compound & symmetry & case & theory & remark & result \\
\hline
Sc2GaAlN4 & Imm2 & +1.5% uniaxial strain along [010], other dimensions held & PBEsol & - & mean distance to the nearest neighbour 2.081 Å; shortest distance from Sc to its first shell of neighbours 2.092 Å; longest distance from Sc to its first shell of neighbours 2.286 Å \\
Hg6 S1 Se2 Te3 & P3m1, no. 156 & [0001], [1-100] shear strain component = +3.6% & r2SCAN & - & mean distance to the nearest neighbour 2.706 Å; shortest distance from Te to its first shell of neighbours 2.797 Å; longest distance from Te to its first shell of neighbours 2.844 Å \\
cubic AlP & - & uniaxially strained by +1.5% along [001], zero transverse strain & LDA & - & mean distance to the nearest neighbour 2.369 Å; shortest distance from Al to its first shell of neighbours 2.369 Å; longest distance from Al to its first shell of neighbours 2.369 Å \\
Al3 O6 Sc1 & Cm, no. 8 & lattice parameters set to GaAl$_3$O$_6$ values & PBEsol & - & mean distance to the nearest neighbour 1.864 Å; mean distance from the Sc site to its 5 nearest neighbours 1.938 Å \\
PbSc2ZrO6 & P21/c & on the lattice of CaSc2ZrO6 & PBEsol & - & mean distance to the nearest neighbour 2.041 Å; mean distance from the Pb site to its 4 nearest neighbours 2.318 Å \\
Sn1 Te1 & R-3m, no. 166 & lattice parameters set to GeTe values & LDA & - & mean distance to the nearest neighbour 2.948 Å; mean distance from the Sn site to its 6 nearest neighbours 2.948 Å \\
PtSO & R3m & on the lattice of NiSO & PBE+D3(BJ) & - & mean distance to the nearest neighbour 2.137 Å; mean distance from the Pt site to its 6 nearest neighbours 2.162 Å \\
Co2NiIn & I4/mmm & +2.4% biaxial strain in the (001) plane, other dimensions held & PBE & - & mean distance to the nearest neighbour 2.681 Å; shortest distance from Ni to its first shell of neighbours 2.681 Å; longest distance from Ni to its first shell of neighbours 2.701 Å \\
Co2 Fe4 Mn1 Ni3 & P4mm, no. 99 & lattice parameters set to MnFe$_4$Pd$_2$Ni$_3$ values & PBE & - & mean distance to the nearest neighbour 2.579 Å; mean distance from the Co site to its 12 nearest neighbours 2.593 Å \\
In1 N2 Tl1 & P3m1, no. 156 & (10-10) in-plane biaxial strain of +2%, no out-of-plane cell relaxation & PBEsol & - & mean distance to the nearest neighbour 2.211 Å; shortest distance from N to its first shell of neighbours 2.186 Å; longest distance from N to its first shell of neighbours 2.292 Å \\
YCu2Er & Fm-3m & on the lattice of YCu2In & PBEsol & - & mean distance to the nearest neighbour 2.831 Å; mean distance from the Er site to its 8 nearest neighbours 2.831 Å \\
As2 In3 N1 & Imm2, no. 44 & (001) in-plane biaxial strain of +3%, no out-of-plane cell relaxation & PBEsol & - & mean distance to the nearest neighbour 2.364 Å; shortest distance from As to its first shell of neighbours 2.643 Å; longest distance from As to its first shell of neighbours 2.707 Å \\
Hf2 N6 Nb1 Zr3 & P3m1, no. 156 & [1-100], [0001] shear strain component = +3.6% & PBEsol & - & mean distance to the nearest neighbour 2.212 Å; shortest distance from Hf to its first shell of neighbours 2.193 Å; longest distance from Hf to its first shell of neighbours 2.345 Å \\
dyscrasite (Ag$_3$Sb) & Pmm2, no. 25 & [001], [010] shear strain component = +4.5% & r2SCAN & - & mean distance to the nearest neighbour 2.876 Å; shortest distance from Ag to its first shell of neighbours 2.858 Å; longest distance from Ag to its first shell of neighbours 3.242 Å \\
Ga2TeSe & P-3m1 & +2% biaxial strain in the (0001) plane, other dimensions held & PBE+D3(BJ) & - & mean distance to the nearest neighbour 2.533 Å; shortest distance from Se to its first shell of neighbours 2.553 Å; longest distance from Se to its first shell of neighbours 2.553 Å \\
InGaO3 & R3c & on the lattice of InAlO3 & PBEsol & - & mean distance to the nearest neighbour 1.935 Å; mean distance from the Ga site to its 6 nearest neighbours 1.962 Å \\
ScH2 & Fm-3m & on the lattice of TiH2 & PBE & - & mean distance to the nearest neighbour 1.915 Å; mean distance from the Sc site to its 8 nearest neighbours 1.915 Å \\
Na1 Nb1 O3 & R3m, no. 160 & +2.4% (0001) biaxial strain & r2SCAN & doubtful & mean distance to the nearest neighbour 2.022 Å; shortest distance from O to its first shell of neighbours 1.890 Å; longest distance from O to its first shell of neighbours 2.126 Å; strain normal to the (0001) plane -1.996 % \\
WVS2Se2 & P-3m1 & on the lattice of WMoS2Se2 & PBE+D3(BJ) & - & mean distance to the nearest neighbour 2.420 Å; mean distance from the V site to its 6 nearest neighbours 2.413 Å \\
InGa3Sb4 & Amm2 & - & PBEsol & - & mean distance to the nearest neighbour 2.670 Å; lattice constant a 4.397 Å; lattice constant b 8.805 Å; lattice constant c 12.44 Å; mean distance from the Sb site to its 4 nearest neighbours 2.695 Å \\
In1 S3 Sb1 & - & 2D sheet, lattice parameters set to BiSbS$_3$ values & PBEsol & - & mean distance to the nearest neighbour 2.500 Å; height between the outermost atoms 6.452 Å; mean distance from the In site to its 3 nearest neighbours 2.475 Å \\
Na1 S1 Se1 V1 & P-6m2, no. 187 & lattice parameters set to NaNbSeS values & LDA & - & mean distance to the nearest neighbour 2.553 Å; mean distance from the V site to its 6 nearest neighbours 2.457 Å \\
Sr2TiNbO6 & P4/mmm & +2.4% uniaxial strain along [110], other dimensions held & r2SCAN & - & mean distance to the nearest neighbour 2.149 Å; shortest distance from Sr to its first shell of neighbours 2.748 Å; longest distance from Sr to its first shell of neighbours 2.917 Å \\
Al7 Co4 Cu3 & P3m1, no. 156 & uniaxially strained by +1.6% along [11-20], zero transverse strain & PBE & - & mean distance to the nearest neighbour 2.477 Å; shortest distance from Al to its first shell of neighbours 2.434 Å; longest distance from Al to its first shell of neighbours 2.872 Å \\